Calculated properties

DFT (r2SCAN) gives cleavage fracture on a (100) plane decorated with Cd_Cu substitutional defects in cubic Cu (copper) (Fm-3m) (Cd at the cleaved surface after relaxation, Cd areal density 3.92 nm⁻², i.e. 1 per 4 in-plane primitive cells, uncharged cell, interlayer spacing 1.79 Å at the cut) a Bader charge of Cd of 0.21 e, a shortest Cd-Cu distance of 2.581 Å and a height of Cd above the outermost host atom of 0.49 Å. DFT (r2SCAN) gives Cd on C's site in WC (P-6m2) a Bader charge of Cd of -0.25 e, a magnetic moment of Cd of 0 μB, a relaxation volume of 16.8 Å³, a shortest Cd-W distance of 2.41 Å and a shortest Cd-C distance of 2.85 Å. DFT (r2SCAN) gives Cd migration by the interstitial mechanism in MoN (Pnma) (axes b < c < a) a Bader charge of Cd (at the transition state) of 0.74 e, a magnetic moment of Cd (at the transition state) of 0 μB, a relaxation volume (at the transition state) of 34.8 Å³, a shortest Cd-N distance (at the transition state) of 2.09 Å and a shortest Cd-Mo distance (at the transition state) of 2.53 Å.